According to r2SCAN+rVV10 with HSE06 band edges, P63/mcm Ti5Si3(10-10) on Imma Zn2SnO4(100) [spinel (110)] (remark: this method failed a lab check: a barrier's change between two metals on one substrate) has an electron barrier of -0.240 eV and a hole barrier of 3.06 eV.
At the HSE06 with spin–orbit coupling level, the Ga$_{0.1875}$Al$_{0.8125}$As/GaSb$_{0.375}$As$_{0.625}$ heterojunction, pseudomorphic on GaAs(001) shows an electron barrier from the first layer into the second of -0.0748 eV, a hole barrier from the first layer into the second of -1.03 eV, a calculated first layer's gap of 1.97 eV and a calculated second layer's gap of 0.859 eV.
According to r2SCAN+rVV10 with HSE06 band edges, Sn(100) on Sr-ended SrZrO3(101) (orthorhombic perovskite structure) has an electron barrier of 1.53 eV.
At the r2SCAN+rVV10 level, a film of Ni$_{2}$Ge(001) (Pnma) on Au(111) (Fm$\bar{3}$m) shows a work of separation of 2.88 J/m², a shortest distance across of 2.52 Å and a contact potential of -0.433 eV.
At the r2SCAN+rVV10 level, a film of BaMoO$_{4}$(112) (I4$_{1}$/a) on Si(100) (Fd$\bar{3}$m), coincidence cell 3 shows a work of separation of 1.04 J/m², a shortest distance across of 1.73 Å and an interface dipole of -1.83 eV.
At the r2SCAN+rVV10 level, a film of InAs(110) (F$\bar{4}$3m) on PbTi$_{3}$O$_{7}$(100) (P2$_{1}$/m) shows a work of separation of 0.362 J/m², a shortest distance across of 1.81 Å and an interface dipole of 0.949 eV.
According to r2SCAN+rVV10, a film of NbN(100) (Fm$\bar{3}$m) on InGaP$_{2}$(112) (P$\bar{4}$m2) [zincblende (110)] has a shortest distance across of 2.57 Å and an interface dipole of -1.85 eV.
At the a dielectric-dependent hybrid with spin–orbit coupling level, the β-Ga$_{1.5}$Al$_{0.5}$O$_{3}$/β-Ga$_{0.75}$Al$_{1.25}$O$_{3}$ heterojunction, pseudomorphic on β-AlGaO$_{3}$(010) (remark: this method failed a lab check: barrier for holes) shows a hole barrier from the first layer into the second of 0.141 eV.
At the r2SCAN+rVV10 level, a film of YGe$_{3}$(010) (Cmcm) on TiRu(110) (Pm$\bar{3}$m), coincidence cell 2 shows a work of separation of 3.71 J/m², a shortest distance across of 2.43 Å and a contact potential of 0.323 eV.
At the r2SCAN+rVV10 level, Fm-3m HfC(100) on F-43m CuI(110) (remark: this method failed a lab check: work of separation) shows a work of separation of 0.873 J/m².
At the r2SCAN+rVV10 level, P-3m1 ZrTe2(0001) on F-43m GaP(111)B shows a shortest distance across of 2.64 Å and an interface dipole of 0.0670 eV.
At the r2SCAN+rVV10 with HSE06 band edges level, HfS$_{2}$(0001) (P$\bar{3}$m1) on AlNbO$_{4}$(20$\bar{1}$) (C2/m), coincidence cell 3 shows a valence offset (film less substrate) of -0.0398 eV and a conduction offset (film less substrate) of -3.31 eV.
At the r2SCAN+rVV10 with HSE06 band edges level, monolayer WS2 on Ir(111) (remark: this method failed a lab check: a barrier's change between two contacts, against spectra) shows an electron barrier of 0.836 eV and a hole barrier of 1.23 eV.
At the r2SCAN+rVV10 level, a film of Pt(111) (Fm$\bar{3}$m) on Si(111) (Fd$\bar{3}$m), coincidence cell 2 (remark: this method failed a lab check: work of separation) shows a work of separation of 3.98 J/m².
According to r2SCAN+rVV10 with HSE06 band edges, P63/mmc Sc2O2S(0001) on Pm-3m BaSnO3(100) has a valence offset (film less substrate) of 1.32 eV and a conduction offset (film less substrate) of 1.98 eV.
At the r2SCAN+rVV10 with HSE06 band edges level, a ZrNI/Sb$_{2}$Te$_{3}$ heterobilayer (remark: this method failed a lab check: barrier for holes) shows a hole barrier from the lower sheet into the upper of 0.237 eV.